DFT results

We ran HSE06 on neutral antisite palladium on the zirconium sublattice (PdZr) in La-Zr-Pd compound LaZrPd<sub>6</sub> [P4/mmm, no. 123] (32-atom cell, from the pure elements) (remark: doubtful: it includes the strain energy of another functional's geometry) and found that its formation energy is 3.7 eV. We ran PBEsol on neutral antisite silver on the copper sublattice (AgCu) (site 1 of 2) in silver copper fluoride AgCu<sub>4</sub>F<sub>8</sub> [C2/m, no. 12] (26-atom cell, from the pure elements) and found that its formation energy is 0.9 eV. We ran r2SCAN on neutral antisite chromium on the cobalt sublattice (CrCo) in magnesium chromium cobalt sulfide Mg<sub>2</sub>CrCo<sub>3</sub>S<sub>8</sub> [R-3m, no. 166] (28-atom cell, from the pure elements) (remark: not the ground state) and found that its formation energy is -1.5 eV. We ran PBEsol on a neutral W-on-Ni antisite (next to 4 Mo and 8 W) in W3Mo3Ni2 [P4mm] (32-atom cell, from the pure elements) and found that its formation energy is 1.6 eV.